{"formula": "trigonal Bi₄CdTe₇", "sg": "P3̄m1, No. 164", "xc": "r2SCAN+D4", "shear modulus [GPa]": 16, "modulus of elasticity [GPa]": 40}
{"formula": "cubic FeCo₇", "sg": "Fm3̄m, No. 225", "xc": "DFT (r2SCAN)", "V/N [Å^3/atom]": 11.0}
{"formula": "monoclinic YSb₃S₆", "sg": "P2₁/m, No. 11", "xc": "the study of doping limits (r2SCAN+rVV10, against HSE06's band edges)", "E_CBM − E_pin for n-type doping [eV]": 0.34, "p-type Fermi level limit above E_v [eV]": 0.21, "lower of the two doping limits, each measured into the gap from its band edge [eV]": 0.21}
{"formula": "(210)-oriented orthorhombic NbIrSi surface", "sg": "Pnma, No. 62", "xc": "DFT (r2SCAN)", "remark": "on (210), O next to Nb, H to Ir", "r2SCAN dissociative adsorption energy of H₂O (adjacent fragments) [eV]": -1.84}